Relaxed structures from a DFT study of a free-standing 1.3 nm thick (0001) film of TaN (P-6m2); 9 atomic layers, both faces Ta-terminated, with 6.7 N atoms/nm² adsorbed in an ordered layer on the top face

They can include metastable forms, forms that only their symmetry keeps from distorting, and reference structures, such as a clean host or a free molecule. Many lattices were held, and may come from another functional.

A film (9 N and 10 Ta atoms), relaxed in PBEsol:
19
Lattice="4.4058 2.5437 0 -1.4686 2.5437 0 0 0 26.5" pbc="T T F"
Ta 1.459 2.456 7.564
Ta 2.928 4.999 7.564
N -0.01 1.608 9.015
N 1.459 4.152 9.015
Ta 1.458 2.456 10.423
Ta 2.927 5 10.423
N -0.011 1.608 11.862
N 1.458 4.152 11.861
Ta 1.458 2.457 13.298
Ta 2.927 5.001 13.3
N -0.012 1.608 14.73
N 1.46 4.154 14.727
Ta 1.461 2.458 16.168
Ta 2.925 4.999 16.171
N -0.012 1.608 17.557
N 1.45 4.148 17.573
Ta 1.453 2.453 19.036
Ta 2.937 5.006 19.111
N 0.09 1.666 20.17

A film (9 N and 10 Ta atoms, net moment 0.3 μB), relaxed in r2SCAN:
19
Lattice="4.4058 2.5437 0 -1.4686 2.5437 0 0 0 26.5" pbc="T T F"
Ta 1.46 2.545 7.469
Ta 4.397 2.545 7.469
N -0.009 1.697 8.94
N 2.928 1.697 8.94
Ta 1.46 2.545 10.354
Ta 4.397 2.545 10.354
N -0.009 1.697 11.803
N 2.928 1.697 11.803
Ta 1.459 2.544 13.251
Ta 4.396 2.544 13.25
N -0.008 1.697 14.687
N 2.926 1.696 14.691
Ta 1.456 2.542 16.143
Ta 4.397 2.545 16.14
N 2.926 1.695 17.543
N -0.017 1.692 17.557
Ta 4.39 2.541 19.027
Ta 1.467 2.549 19.124
N 3.032 1.757 20.168

A film (9 N and 10 Ta atoms), relaxed in PBEsol:
19
Lattice="4.4058 2.5437 0 -1.4686 2.5437 0 0 0 26.5" pbc="T T F"
Ta 1.406 2.53 7.557
Ta 4.343 2.53 7.557
N -0.062 1.683 9.009
N 2.875 1.683 9.009
Ta 1.406 2.53 10.416
Ta 4.343 2.53 10.416
N -0.063 1.682 11.858
N 2.874 1.682 11.857
Ta 1.406 2.53 13.293
Ta 4.343 2.53 13.29
N -0.058 1.685 14.726
N 2.871 1.68 14.726
Ta 1.404 2.529 16.175
Ta 4.339 2.528 16.151
N -0.072 1.677 17.549
N 2.858 1.673 17.561
Ta 0.028 0.039 18.99
Ta 1.604 2.645 19.145
N 1.383 0.821 20.089

A film (9 N and 10 Ta atoms, net moment 0.4 μB), relaxed in r2SCAN:
19
Lattice="4.4058 2.5437 0 -1.4686 2.5437 0 0 0 26.5" pbc="T T F"
Ta 1.406 2.53 7.507
Ta 4.343 2.53 7.507
N -0.063 1.682 8.979
N 2.874 1.682 8.979
Ta 1.406 2.53 10.392
Ta 4.343 2.53 10.392
N -0.063 1.682 11.847
N 2.874 1.682 11.848
Ta 1.405 2.53 13.29
Ta 4.342 2.53 13.287
N -0.059 1.684 14.736
N 2.87 1.68 14.736
Ta 1.401 2.528 16.194
Ta 4.338 2.527 16.168
N -0.073 1.677 17.579
N 2.855 1.671 17.596
Ta 0.026 0.038 19.026
Ta 1.617 2.652 19.197
N 1.385 0.822 20.115
